Calculated properties

Q: What does DFT-PBE give for In(Ge) in CGeSi6 in P3m1 (1 in 4)?
A: The electronic density of states near the Fermi level (within about 0.4 eV) is 0.143 states/eV per atom.

Task: estimate the DFT-PBE result for Si(Ga) in YTi2Ga4 in I4/mmm (25% Si).
Answer: electronic density of states near the Fermi level (within about 0.4 eV) 0.696 states/eV per atom

Task: estimate the DFT-r2SCAN result for Pt(Au) in CaF2-type AuIn2 (1 in 8) (remark: doubtful).
Answer: electronic density of states near the Fermi level (within about 0.4 eV) 0.300 states/eV per atom

Task: estimate the DFT-PBE result for P(C) (next to 3 Si and 1 Sn) in SnSi3C2Ge2 in Pm (25% P).
Answer: electronic density of states near the Fermi level (within about 0.4 eV) 0.143 states/eV per atom

Q: What does DFT-r2SCAN give for WV6N7 in R-3?
A: The electronic density of states near the Fermi level (within about 0.4 eV) is 0.670 states/eV per atom.

Q: What does DFT-PBE give for PtSe2 in Pa-3?
A: The electronic density of states near the Fermi level (within about 0.4 eV) is 0.593 states/eV per atom.

Q: What does DFT-PBE give for Mn3Cu2AuSn2 in Pm?
A: The electronic density of states near the Fermi level (within about 0.4 eV) is 0.727 states/eV per atom, the spin polarisation of the electronic states near the Fermi level is -23.26 % and the maximum site-projected spin moment is 3.008 Bohr magnetons.

Q: What does LAK give for Pb(Sb) in half-Heusler NiMnSb in F-43m (1 in 8)?
A: The electronic density of states near the Fermi level (within about 0.4 eV) is 0.350 states/eV per atom, the spin polarisation of the electronic states near the Fermi level is 36.09 %, the total magnetization of the cell is 32.51 Bohr magnetons and the maximum site-projected spin moment is 4.039 Bohr magnetons.